Calculated properties

Within DFT-LDA, Sn substituting for As in UAsSb in P4/nmm (1 in 8) (remark: doubtful: it includes the strain energy of another functional's geometry) is found to have a substitution energy of 2.0 eV. Within DFT (PBEsol), the (100) surface of Zn4Rh2Y in P4_2/mnm, tetragonal (7.4 Å thick layer) is found to have a calculated band gap of 0.0 eV. In experiments on undoped SrSnO3 (perovskite, Pnma), the optical gap is 4.06 eV. Within HSE06 hybrid DFT, Ti_Sn in strontium stannate in Imma, orthorhombic (1 out of 8) is found to have a calculated maximum gap around the Fermi energy of 4.047 eV and a calculated energy of the lowest unoccupied state relative to the highest occupied state of 4.047 eV. The (10-10) surface of AlCoF6 in R-3, rhombohedral (4.3 Å thick layer) was studied in HSEsol (remark: doubtful: this k-mesh is coarse for a metal), where its ionisation energy equals 11.3 eV. Within r2SCAN+rVV10, Sn_Bi (6-fold site) in pilsenite (Bi4Te3) (1 out of 16) is found to have a substitution energy of -0.1 eV. BeSiP2 in Pmn2_1, orthorhombic was studied in r2SCAN meta-GGA, where its bulk modulus K equals 96 GPa. The (010) surface of SrAuP in Cmc21 (11.5 Å film) was studied in DFT-LDA (remark: doubtful: it includes the strain energy of another functional's geometry), where its γ_surf equals 1.0 J/m2. The (010) surface of Mg3SSe2 in Cc (6.2 Å film) was studied in N12-SX, where its calculated minimum direct energy gap equals 3.917 eV. SnAgFrCl4F2 in C2, monoclinic was studied in HSE06 hybrid DFT, where its formation energy equals -1.6 eV per atom. Within mBEEF, a neutral Mo vacancy (site 1 of 4) in WMo7 in P4/mmm (32-atom cell, W-rich) (remark: doubtful: it includes the strain energy of another functional's geometry) is found to have a defect formation energy of 3.2 eV. BST50 in Imm2, orthorhombic was studied in r2SCAN meta-GGA, where its atomic volume equals 13 A^3/atom. Al2PdFe2B2 in Cmmm, orthorhombic was studied in HSE06 hybrid DFT, where its magnetization M equals 0.6 μB/atom. Cu3AsSe4 in P-43m, cubic was studied in HSE06 hybrid DFT, where its bulk modulus K equals 64 GPa. Within N12, v_Si^{×} (site 2 of 2) in Mn2Sr2BaSi4O14 in C2, monoclinic (46-atom supercell, referenced to the pure elements) (remark: doubtful: it includes the strain energy of another functional's geometry) is found to have a defect formation energy of 9.6 eV. Within r2SCAN meta-GGA, a neutral Si-on-Ge antisite (site 14 of 15) in Ge15Si in Cm (64-atom cell, Ge-rich) (remark: doubtful: the k-mesh, or the interpolation on it, may be too coarse) is found to have a defect formation energy of -0.2 eV. A neutral Ag-on-In antisite (site 3 of 5) in Ag3In5Sn in Cm (27-atom cell, from the pure elements) was studied in DFT (PBEsol), where its defect formation energy equals 0.1 eV.